Simulation summary

Compound, System, Functional, Work of adhesion to Zn(0001) by r2SCAN [J/m²]
L12 Ni3Si, partner: Zn(0001), r2SCAN meta-GGA, 2.28